Crystal & Symmetry & Functional & Enthalpy of formation [eV atom⁻¹] & experiment \\
\hline
AgCd$_4$Te$_5$ & Imm2 & GGA-PBE & -0.3 & - \\
Sb$_2$TeS$_2$ & Pnma & r2SCAN+rVV10 & -0.2 & - \\
CuNb$_3$PS$_4$ & Pmm2 & r²SCAN & -1.1 & - \\
olivine LiCdPO$_4$ & - & r²SCAN & -2.3 & - \\
Li$_2$PdBi & F$\bar{4}$3m & r2SCAN+rVV10 & -0.5 & - \\
ZrGeTe & Cmcm & GGA-PBE & -0.8 & - \\
LaOSe & Cmce & r²SCAN & -2.8 & - \\
Ba$_3$Ta$_5$N$_{10}$ & Cm & GGA-PBE & -1.0 & - \\
LuCu$_2$InO$_4$ & P$\bar{3}$m1 & r²SCAN & -1.9 & - \\
K4Na5Lu9O18 & C2/m & r²SCAN & -3.0 & - \\
PoO$_2$ (polonium(IV) oxide) & Fm$\bar{3}$m & r²SCAN & -1.0 & formation enthalpy -60 kcal/mol (298 K) \\
CaO2 & I4/mmm & r2SCAN+rVV10 & -2.2 & formation enthalpy -659.4 kJ/mol (298 K) \\